[r2SCAN] Ag4BiPd3 (I4/mmm): incompressibility = 112 GPa
[r2SCAN] Sr2TiPd3Sb4 (P-4m2): incompressibility = 80 GPa